Computed values

Si on C's site next to Ti on Si's site in 4H-SiC (P63mc) (4H polytype, charge -1, spin 1/2, on the quasi-cubic site of C and the quasi-cubic site of Si, about Cs symmetry, nucleus: C with 4 Si at 1.92 to 1.97 Å and 1 Ti at 2.36 Å, 2.36 Å from the atom with the most spin) was studied in DD-PBE0 on HSE06 geometries, where its A_iso(¹³C) equals -5.54 MHz, its anisotropic ¹³C HFC A_aniso (A∥ = A_iso + 2A_aniso) equals 2.82 MHz and its Voronoi atomic spin population ρ equals 0.039 electrons. Within hybrid DFT (HSE06), a nearest-neighbor Si_C–V_C pair in cubic diamond (C) (charge -1, spin 1/2, about C2h symmetry, nucleus: C with 3 C at 1.52 to 1.56 Å and 1 Si at 1.95 Å, 2.68 Å from the atom with the most spin, mean of 2 alike) is found to have an A_iso(¹³C) of -8.62 MHz, an anisotropic ¹³C HFC A_aniso (A∥ = A_iso + 2A_aniso) of -0.43 MHz, a Voronoi atomic spin population ρ of -0.004 electrons, a PAW-sphere s spin population of the atom of -0.001 electrons and a PAW-sphere p spin population of the atom of -0.003 electrons.